Simulation summary

| formula | symmetry | theory | remark | result |
|---|---|---|---|---|
| GaInSc6N8 | R3m | PBEsol | - | directionally averaged hole effective mass (harmonic mean) 0.626 m0; VRH shear modulus G 129.1 GPa; modulus of elasticity (Hill average) 321.4 GPa; C11 412.4 GPa; C12 122.8 GPa |
| SbAsTe3 | Cm | rVV10 | doubtful: the gap is so narrow that the bands may be inverted | directionally averaged hole effective mass (harmonic mean) 0.215 m0 |
| BaSrZnF6 | Imm2 | DD-RSH-CAM | - | theoretical E_g (direct) 11.02 eV |
| RhLaF6 | R-3 | r2SCAN | doubtful: it relaxed to a cell whose proportions differ from the given one's by over 8% | lowest zone-center optical phonon frequency (negative if imaginary) 112.0 cm^-1; orientationally averaged electronic relative permittivity ε_r,∞ 2.660; polarization-averaged long-wavelength refractive index 1.631 |
| lithium strontium orthosilicate | I-42m | G0W0+BSE | - | binding energy of the first direct exciton 0.920 eV; optical gap (lowest bright exciton) 7.308 eV; n_BSE(589 nm) 1.774 |
| PdPtRuNb | Pmmm | PBEsol | - | DOS near E_F (about ±0.2 eV) 0.683 states/eV per atom; Fermi velocity averaged over the Fermi surface 3.552 10⁵ m/s; VRH shear modulus G 139.3 GPa; modulus of elasticity (Hill average) 357.1 GPa; ν_VRH 0.282; longitudinal wave velocity of the polycrystalline aggregate 5.741 km s⁻¹ |
| La4S2TeSeH4 | C2/m | HSE06 | - | formation energy per atom -1.68 eV per atom |
| SbInSe2 | R-3m | LDA | - | theoretical band gap 0.00 eV |